[r2SCAN+D4] orthorhombic germanium monosulfide: calculated density = 4.14 g cm⁻³, energy above the lowest-energy combination of other phases = 35 meV per atom; vs experiment: density = 4.24 g/cm³ (single crystal, 298 K)
[DFT (r2SCAN)] Mg₂₄Pt₁₅Zn₁₀ (space group #160): calculated density = 8.25 g cm⁻³, energy above the lowest-energy combination of other phases = 45 meV per atom, atomisation energy per atom = 3.52 eV/atom, total density of states (TDOS) at E_F = 0.32 per eV per atom